SrPd5Bi2 [Immm], (001) surface, 17.2 Å film / PBEsol / specific surface energy 1.03 J/m²
TiW4 [I4/m], (1 1 0) surface, film 19.9 angstroms in thickness / MS-PBEl (remark: doubtful: it includes the strain energy of another functional's geometry) / specific surface energy 3.99 J/m²